[DFT-HSE06] SiMnSe4 [#12]: density of states within about 0.2 eV of the Fermi level = 0.102 states/eV per atom, spin polarisation near the Fermi level = 69.79 %, largest spin moment on one atom = 3.716 μB
[PBEsol+SOC] AmOCl [#129], uniaxial strain ε = +0.75% along [110] (remark: doubtful): density of states within about 0.2 eV of the Fermi level = 1.558 states/eV per atom
[DFT (LDA)] HfTe2 [#186], +0.8% equibiaxial strain in (0001): density of states within about 0.2 eV of the Fermi level = 0.270 states/eV per atom
[DFT-PBEsol] Mn4GaC2As [P-6m2], spins ferromagnetic: density of states within about 0.2 eV of the Fermi level = 0.588 states/eV per atom, spin polarisation near the Fermi level = -25.34 %, largest spin moment on one atom = 1.734 μB
[BEEF-vdW] In2GeO2 [#139] (remark: doubtful: it relaxed to a cell whose proportions differ from the given one's by over 8%): density of states within about 0.2 eV of the Fermi level = 0.468 states/eV per atom
[r2SCAN+rVV10] InBi [P4/nmm], +2% uniaxial strain along [110] (remark: doubtful: the k-mesh, or the interpolation on it, may be too coarse): density of states within about 0.2 eV of the Fermi level = 0.232 states/eV per atom, mean Fermi velocity = 6.146 10⁵ m/s
[DFT-HSE06] Eu2Zn7Al [#115], uniaxial strain ε = +2% along [110] (remark: doubtful): density of states within about 0.2 eV of the Fermi level = 0.462 states/eV per atom, energy relative to the unstrained cell = 1.200 meV/atom
[DFT-PBEsol] rock-salt CoO [#225] (remark: not the ground state; doubtful): density of states within about 0.2 eV of the Fermi level = 2.002 states/eV per atom
[DFT-PBEsol] CoMn2VO6 [#146] (remark: doubtful): density of states within about 0.2 eV of the Fermi level = 0.444 states/eV per atom, shear modulus (Hill average) = 70.98 GPa, Young's modulus (Hill average) = 187.2 GPa, largest spin moment on one atom = 3.370 μB, Poisson's ratio (Hill average) = 0.319, longitudinal speed of sound in a polycrystal = 6.893 km/s
[WC] YMoN2 [R-3m]: density of states within about 0.2 eV of the Fermi level = 0.420 states/eV per atom, mean Fermi velocity = 4.045 10⁵ m/s
[HSE03] Hf3Sc2In3 [Immm]: density of states within about 0.2 eV of the Fermi level = 0.460 states/eV per atom
[WC] TiRu5Al4 [#123], at a pressure of 10 GPa: density of states within about 0.2 eV of the Fermi level = 0.732 states/eV per atom
[GAM] ordered Sn0.75Si0.25 [#122] (remark: doubtful: the k-mesh, or the interpolation on it, may be too coarse): density of states within about 0.2 eV of the Fermi level = 0.509 states/eV per atom
[DFT-PBEsol] ZrCoZn5 [#123], -1.6% equibiaxial strain in (001): density of states within about 0.2 eV of the Fermi level = 0.711 states/eV per atom, energy relative to the unstrained cell = 1.888 meV/atom, mean in-plane stress, positive in tension = -1.183 GPa
[DFT (LDA)] SbNiF6 [#148], at a pressure of 3 GPa: density of states within about 0.2 eV of the Fermi level = 0.360 states/eV per atom, spin polarisation near the Fermi level = -46.29 %, largest spin moment on one atom = 1.466 μB
[DFT-PBEsol] AgAl2S4 [P-42m], +1.5% biaxial strain in the (001) plane, other dimensions held: density of states within about 0.2 eV of the Fermi level = 0.614 states/eV per atom, energy relative to the unstrained cell = 3.399 meV/atom, mean in-plane stress, positive in tension = 1.571 GPa
[DFT-PBEsol] InGa3N3Sb [#8], +1.2% equibiaxial strain in (001) (remark: doubtful): density of states within about 0.2 eV of the Fermi level = 0.172 states/eV per atom, energy relative to the unstrained cell = 1.284 meV/atom
[TASK] HCl [#221], at a pressure of 1.5 GPa: density of states within about 0.2 eV of the Fermi level = 0.810 states/eV per atom, mean Fermi velocity = 4.251 10⁵ m/s
[DFT-PBEsol] Ba2In7Sn [P-4m2]: density of states within about 0.2 eV of the Fermi level = 0.291 states/eV per atom
[DFT-PBEsol] Ga3BN3P [#8], at a pressure of 3 GPa: density of states within about 0.2 eV of the Fermi level = 0.047 states/eV per atom
[MS0] MgPt2Al [P4/mmm]: density of states within about 0.2 eV of the Fermi level = 0.244 states/eV per atom, mean Fermi velocity = 8.423 10⁵ m/s
[DFT-PBEsol] MgZr4N5 [#71]: density of states within about 0.2 eV of the Fermi level = 0.245 states/eV per atom
[vdW-DF-cx] NbNiSi [#44]: density of states within about 0.2 eV of the Fermi level = 0.484 states/eV per atom
[DFT (LDA)] Ti2Se3 [#166], uniaxial strain ε = +2% along [11-20]: density of states within about 0.2 eV of the Fermi level = 0.869 states/eV per atom